{"compound": "Rh2ZnSn4", "space_group": "R-3m, No. 166", "system": "(10-11) face, thickness t = 3.7 Å", "method": "HSE12s", "near-Fermi-level density of states (DOS, window half-width ≈ 0.2 eV) [states/eV per atom]": 0.579}
{"compound": "MoN", "space_group": "P31c, No. 159", "method": "DFT-r2SCAN", "near-Fermi-level density of states (DOS, window half-width ≈ 0.4 eV) [states/eV per atom]": 0.363}
{"compound": "Mo2Cr3C2", "space_group": "C2/m, No. 12", "method": "DFT-r2SCAN", "Debye temperature (elastic) [K]": 647.6}
{"compound": "NbPt3Ni8", "space_group": "P3m1, No. 156", "method": "PBEsol+DMFT", "max. long-lived d moment (PM state) [μ_B]": 0.400, "largest instantaneous d-shell moment m_inst [μ_B]": 1.743}
{"compound": "Cd2ZnSeTe2", "space_group": "I-4m2, No. 119", "system": "(100) face, thickness t = 6.6 Å", "method": "DFT-HSE06", "E_surf [J m-2]": 0.3}
{"compound": "Co7Ni2Cu", "space_group": "P3m1, No. 156", "system": "Ru incorporated on the Co sublattice (site 4 of 7), with 4.76% ruthenium", "method": "DFT-r2SCAN", "cell length a [angstrom]": 2.484, "cell length c [angstrom]": 20.35, "average distance from the dopant site to its 12 nearest neighbors [angstrom]": 2.503, "ΔV_atom/V_atom [%]": 1.398}
{"compound": "ordered Cd0.8Zn0.2S0.2Te0.8", "space_group": "Cm, No. 8", "system": "neutral Zn-on-Cd antisite defect (site 2 of 4), 30-atom host supercell", "method": "DFT-HSE06", "computed maximum gap around the Fermi energy [eV]": 1.471, "computed electronic gap between occupied and empty levels [eV]": 1.471}
{"compound": "HfAuIn", "space_group": "P-6m2, No. 187", "system": "Cu incorporated on the Au sublattice, site fraction 1/12", "method": "DFT-r2SCAN", "remark": "doubtful", "near-Fermi-level density of states (DOS, window half-width ≈ 0.4 eV) [states/eV per atom]": 0.448}
{"compound": "Cd3B2O6", "space_group": "P-1", "system": "neutral B vacancy (site 1 of 2), 44-atom cell", "method": "DFT-PBEsol", "net μ_spin per cell [μ_B]": 1, "maximum local spin moment [μ_B]": 0.279}
{"compound": "Ti2CoNi", "space_group": "Amm2", "method": "optB88-vdW", "remark": "doubtful: it includes the strain energy of another functional's geometry", "ΔH_f [eV/atom]": -0.4}
{"compound": "TiVMo2N4", "space_group": "P3m1, No. 156", "method": "HSE12s", "near-Fermi-level density of states (DOS, window half-width ≈ 0.4 eV) [states/eV per atom]": 0.405}
{"compound": "ordered Mg0.5Hg0.25Zn0.25Te", "space_group": "P-4m2, No. 115", "system": "Ga incorporated on the Hg sublattice, site fraction 1/4", "method": "r2SCAN0", "remark": "doubtful", "net μ_spin per cell [μ_B]": 0.500, "maximum local spin moment [μ_B]": 0.139}
{"compound": "Pb3SSeTe", "space_group": "C2/m", "system": "(100) surface, 19.5 Å film", "method": "r2SCAN+rVV10", "CBM depth below vacuum [eV]": 3.9}
{"compound": "Fe5Si3", "space_group": "Im-3m, No. 229", "method": "DFT-r2SCAN", "near-Fermi-level density of states (DOS, window half-width ≈ 0.4 eV) [states/eV per atom]": 0.413, "spin polarization around the Fermi energy [%]": 73.80, "maximum local spin moment [μ_B]": 2.766, "measured": "Fe5Si3 (Mn5Si3 type, P63/mcm): ordered moment = 1.55 μB (for Fe, other of two inequivalent Fe sites)"}
{"compound": "TaRhNiZn", "space_group": "I-4m2, No. 119", "system": "(100) face, thickness t = 3.9 Å", "method": "DFT-PBEsol", "work function φ [eV]": 4.7}
{"compound": "Pt5Ni3Si8", "space_group": "Pm, No. 6", "system": "neutral Si vacancy (site 6 of 8), pure-element reservoirs, 32-atom supercell", "method": "optB88-vdW", "remark": "doubtful: it includes the strain energy of another functional's geometry", "formation enthalpy [eV]": 0.5}
{"compound": "Ca2AuGa", "space_group": "Fm-3m, No. 225", "system": "(110) face, thickness t = 10.2 Å", "method": "rMS-RPBEl", "remark": "doubtful", "near-Fermi-level density of states (DOS, window half-width ≈ 0.2 eV) [states/eV per atom]": 0.657}
{"compound": "stannite Cu2HgGeS4", "system": "(100) face, thickness t = 5.5 Å", "method": "DFT-HSE06", "VBM depth below vacuum [eV]": 6.3}
{"compound": "Au3AgZn4", "space_group": "R-3m, No. 166", "system": "(11-20) face, thickness t = 4.4 Å", "method": "DFT-HSE06", "computed energy band gap [eV]": 0.0}
{"compound": "Co4Ni", "space_group": "C2/m", "system": "(100) surface, 3.5 Å film", "method": "DFT-PBEsol", "magnetization M [μ_B/atom]": 1.5}
{"compound": "ordered ScTe0.5Se0.5", "space_group": "P63/mmc, No. 194", "system": "S incorporated on the Te sublattice, site fraction 1/8", "method": "DFT-HSE06", "near-Fermi-level density of states (DOS, window half-width ≈ 0.4 eV) [states/eV per atom]": 0.356}
{"compound": "Sc2Fe3Si", "space_group": "P63/mmc, No. 194", "system": "As incorporated on the Si sublattice, site fraction 1/6", "method": "AM05", "near-Fermi-level density of states (DOS, window half-width ≈ 0.4 eV) [states/eV per atom]": 0.856, "spin polarization around the Fermi energy [%]": -20.14, "net μ_spin per cell [μ_B]": 24.15, "maximum local spin moment [μ_B]": 1.626}
{"compound": "Sb6S4Te5", "space_group": "Cm, No. 8", "system": "nanosheet, 1L", "method": "rVV10", "harmonic mean of the directional hole effective masses [m0]": 0.413}
{"compound": "La5In3", "space_group": "I4/mcm, No. 140", "system": "(101) face, thickness t = 8.3 Å", "method": "DFT-HSE06", "work function φ [eV]": 3.2}